Computed values

r2SCAN+rVV10 gives C14H18N12O8Zn (P-1, no. 2) an electron density-of-states effective mass of 7.1 m_0, a NC (300 K) of 4.7e+20 per cm³, an energy of the next conduction band above the lowest one of 0.21 eV, an effective mass of a hole (m*h) of 6.1 m_0, a hole DOS effective mass of 8.2 m_0 and a hole effective density of states (Nv) at 300 K of 5.9e+20 per cm³.
r²SCAN gives Cs2Th(PO4)2 (I4_1/amd, no. 141) an electron density-of-states effective mass of 0.66 m_0, a NC (300 K) of 1.3e+19 per cm³, an energy of the next conduction band above the lowest one of 1.11 eV, an effective mass of a hole (m*h) of 2.7 m_0, a hole DOS effective mass of 7.7 m_0 and a hole effective density of states (Nv) at 300 K of 5.4e+20 per cm³.
r2SCAN+rVV10 predicts that Na3Ca2YbBiSb2 (Amm2, no. 38) has an electron density-of-states effective mass of 0.42 m_0, a NC (300 K) of 6.8e+18 per cm³, an energy of the next conduction band above the lowest one of 0.17 eV, a hole DOS effective mass of 30 m_0, a hole effective density of states (Nv) at 300 K of 4e+21 per cm³ and an energy separation between the two highest valence bands of 0.00 eV.
r²SCAN predicts that LiHfIrSi (F-43m) has an electron density-of-states effective mass of 1.0 m_0, a NC (300 K) of 2.6e+19 per cm³, an energy of the next conduction band above the lowest one of 0.30 eV, an effective mass of a hole (m*h) of 0.79 m_0, a hole DOS effective mass of 3.6 m_0 and a hole effective density of states (Nv) at 300 K of 1.7e+20 per cm³.